Crystal & Space group & Functional & Shear modulus μ [GPa] & E [GPa] \\
\hline
La$_{2}$In & No. 194 & PBEsol & 17 & 46 \\